PBEsol ΔSCF on r2SCAN+rVV10 geometries run on uncovered (111) face of copper, surface Cu atom (bonded to 9 Cu, and to Cl of the adsorbate; level with the adsorbate-free surface's top heavy atom; one of 3 alike) beside reacted SiCl2 (split into ClSi (on Cu) and Cl (on Cu)), surface concentration Γ = 1.14 nm⁻² (remark: its lab check passed, but had no case like this; other products may be lower) finished: core-level Cu 2p3/2 binding energy (from the Fermi level, calibrated to one measured line) = 932.57 eV, core-level Cu 2p3/2 binding-energy shift (relative to the substrate's own line) = -0.24 eV